First-principles data

BrIPb (Pnma, No. 62)
functional: r2SCAN meta-GGA
optical dielectric constant: 6.45

CsClF4 (Cmmm)
functional: HSE06 hybrid DFT
optical dielectric constant: 2.20
lowest zone-center optical phonon frequency: -30 cm-1
highest zone-centre vibrational frequency including the LO shift: 697 cm-1

Ga3IrS2Te (Cm, No. 8)
functional: r2SCAN meta-GGA
optical dielectric constant: 11.87

AlF6LiRb2 (P4/mmm, No. 123)
functional: r2SCAN meta-GGA
optical dielectric constant: 2.10
lowest zone-center optical phonon frequency: -79 cm-1
highest zone-centre vibrational frequency including the LO shift: 657 cm-1

Ti2O3(C2O4) (C2/m)
functional: r2SCAN meta-GGA
optical dielectric constant: 3.06

NaAlS2 (I4/mcm)
functional: DFT (PBEsol)
optical dielectric constant: 4.86
lowest zone-center optical phonon frequency: 83 cm-1
highest zone-centre vibrational frequency including the LO shift: 488 cm-1
in-phase vibration frequency of Na and its periodic replicas: 129 cm-1

Rb2Ti3O7 (R-3m)
functional: DFT (PBEsol)
optical dielectric constant: 4.23
lowest zone-center optical phonon frequency: 12 cm-1
highest zone-centre vibrational frequency including the LO shift: 925 cm-1
Reststrahlen band width (Re ε < 0) within 770–1250 cm⁻¹: 92 cm-1

LiScS2 (I41/amd)
functional: r2SCAN meta-GGA
optical dielectric constant: 6.66
lowest zone-center optical phonon frequency: 132 cm-1
highest zone-centre vibrational frequency including the LO shift: 431 cm-1
ω_min of the polar optical modes: 133 cm-1
static birefringence: 0.51

BLa3S6 (Cmc21, No. 36)
functional: r2SCAN meta-GGA
optical dielectric constant: 5.89
lowest zone-center optical phonon frequency: 58 cm-1
highest zone-centre vibrational frequency including the LO shift: 587 cm-1
mean polar phonon frequency: 156 cm-1

K2Si4O9 (P-3)
functional: r2SCAN meta-GGA
optical dielectric constant: 2.19
wavenumber of the softest optical phonon: -7 cm-1
highest zone-centre vibrational frequency including the LO shift: 1285 cm-1

Dy2Ti3O9 (Pnma)
functional: r2SCAN meta-GGA
optical dielectric constant: 5.28
wavenumber of the softest optical phonon: 33 cm-1
highest zone-centre vibrational frequency including the LO shift: 1019 cm-1
largest principal component of the Born dynamical charge on titanium: 6.41 e
maximum refractive index n over all polarization directions: 2.31

anhydrite (CaO4S)
functional: r2SCAN meta-GGA
optical dielectric constant: 2.59
lowest zone-center optical phonon frequency: 61 cm-1
highest zone-centre vibrational frequency including the LO shift: 1240 cm-1
lab value: electronic permittivity = 2.5 (anhydrite, polycrystal, at optical frequencies)

cubic K2LiAlF6 (Fm-3m)
functional: r2SCAN meta-GGA
optical dielectric constant: 2.03
wavenumber of the softest optical phonon: 125 cm-1
highest zone-centre vibrational frequency including the LO shift: 653 cm-1

GeNa2S4Zn (I-4, No. 82)
functional: r2SCAN meta-GGA
optical dielectric constant: 4.32
wavenumber of the softest optical phonon: 83 cm-1
highest zone-centre vibrational frequency including the LO shift: 422 cm-1
in-phase vibration frequency of Na and its periodic replicas: 157 cm-1

CaNaO4V (Cmcm, No. 63)
functional: r2SCAN meta-GGA
optical dielectric constant: 3.15
lowest zone-center optical phonon frequency: 60 cm-1
highest zone-centre vibrational frequency including the LO shift: 960 cm-1
ω_min of the polar optical modes: 60 cm-1
static birefringence: 2.29

Ca3NP (R-3c, No. 167)
functional: r2SCAN meta-GGA
optical dielectric constant: 6.82